First-principles data

According to DFT-r2SCAN, AcSc15Te16 (P-3m1) has a net magnetic moment of 0.00 μB per atom.

At the DFT-r2SCAN level, Y2ScTiGe2 (P42/mmc) shows a net magnetic moment of 0.51 μB per atom.

At the DFT-HSE06 level, CaMg4ZnN4 (No. 162) shows a calculated band gap of 2.66 eV.

According to DFT-r2SCAN, LiTiW3Si8N16 (No. 160) (remark: with most of the surface rearranged) has a mean surface energy of the equilibrium shape of 0.66 J/m², a share of the equilibrium shape on its main form of face of 84 %, a flatness of the equilibrium shape of 9.37, an elongation of the equilibrium shape of 1 and a sphericity of the equilibrium shape of 0.45.

According to r2SCAN+rVV10, EuIn14SiTe8Se16 (P1) has a formation energy of -0.61 eV per atom.

According to DFT-r2SCAN, Ca2Pd2Ga (Immm) has a bulk modulus of 68 GPa.

As measured, LiGaO2 (Pna21) has a band gap of 5.2 eV. As measured, LiGaO2 (orthorhombic, Pna21) has a band gap of 5.6 eV. According to DFT-HSE06, lithium metagallate (No. 164) has a calculated least direct gap of 3.00 eV and a calculated band gap with spin-orbit coupling of 2.99 eV.

At the DFT-r2SCAN level, Hf2Zr4Pb2SnC4 (No. 160) shows a formation energy of -0.82 eV per atom.